DFT results

In experiments on MnNiSb (F-43m), the Debye temperature is 312 K (bulk, from wave vector dependent scattering, inelastic neutron scattering). According to BEEF-vdW, half-Heusler MnNiSb in F-43m has a longitudinal velocity of sound of 4.62 km s⁻¹, a speed of sound (shear) of 2.50 km s⁻¹ and a Θ_D of 319 K.